DFT results

We ran DD-RSH-CAM, with the vacuum from r2SCAN+rVV10 on the (100) surface of LiSb3O8 in Cmmm and found that its DD-RSH-CAM ionization potential is 10.04 eV and its DD-RSH-CAM electron affinity is 5.85 eV.
We ran DD-RSH-CAM, with the vacuum from r2SCAN+rVV10 on the (0001) Bi2 F36 Hg5 Si4 surface in No. 147 and found that its DD-RSH-CAM ionization potential is 14.39 eV and its DD-RSH-CAM electron affinity is 6.52 eV.